Compound	Space group	Case	Method	Result
tetragonal C3Si	P-4m2	-	RPBE	lowest optical phonon frequency at Γ (imaginary shown as negative) 473.2 cm-1; ε∞ (isotropic average) 7.194
NbV	Cmmm	-1.2% biaxial strain in the (010) plane	GGA-PBE	lowest optical phonon frequency at Γ (imaginary shown as negative) 137.0 cm-1